amorphous phase of In-Ga-Zn-O with 2:1:2 cation stoichiometry, Zn atom (bonded to 4 O; 3.84 Å from the defect) at interstitial H (charge -1; as H on metal; nearest metals Zn at 1.5 Å, Zn at 1.9 Å, Zn at 2.3 Å, In at 2.7 Å and Zn at 3.3 Å) by LAK on r2SCAN geometries (remark: such values missed their lab check; a learned potential made the glass; usually not the lowest form at this charge; includes a lasting rearrangement of the glass) → QCC C_Q for Zn-67 29.2 MHz
amorphous InGaZnO4, Zn atom (bonded to 4 O; 3.13 Å from the defect) at interstitial H (charge -1; as a hydroxyl; nearest metals Ga at 2.4 Å, Ga at 2.4 Å, Zn at 2.6 Å, Zn at 3.1 Å and Zn at 3.1 Å) by HSE06 on r2SCAN geometries (remark: such values missed their lab check; a learned potential made the glass; metals trap two of the electrons, and in HSE06 such forms are almost never as stable as charge +1; includes a lasting rearrangement of the glass) → QCC C_Q for Zn-67 27.1 MHz
amorphous phase of In-Ga-Zn-O with 1:1:4 cation stoichiometry, Zn atom (bonded to 3 O and 1 H; to 4 O without the defect; 1.69 Å from the defect) at an O vacancy holding two H (charge +2; as one H on metal and a hydroxyl; the missing O was bonded to 1 In and 3 Zn; nearest metals Zn at 1.9 Å, Zn at 2.0 Å, Zn at 2.4 Å, In at 2.6 Å and Ga at 3.1 Å) by HSE06 on r2SCAN geometries (remark: such values missed their lab check; a learned potential made the glass) → QCC C_Q for Zn-67 21.7 MHz
amorphous phase of In-Ga-Zn-O with 3:1:2 cation stoichiometry, Zn atom (bonded to 5 O; 2.81 Å from the defect) at interstitial H (charge -1; as a hydroxyl; nearest metals In at 2.6 Å, In at 2.6 Å, Ga at 2.7 Å, Zn at 2.8 Å and In at 3.1 Å) by r2SCAN (remark: such values missed their lab check; a learned potential made the glass; it may ionize in a larger cell; metals trap two of the electrons, and in HSE06 such forms are almost never as stable as charge +1) → QCC C_Q for Zn-67 27.0 MHz, ηQ 0.37